[PBEsol] tetragonal TiPbO2Te (space group P4mm): m_e* = 0.57 mₑ
[PBE] tetragonal RuTiSr2O6 (space group I4/m), ε_biax = +1% in the (100) plane, all other strains zero: calculated bandgap energy = 0.00 eV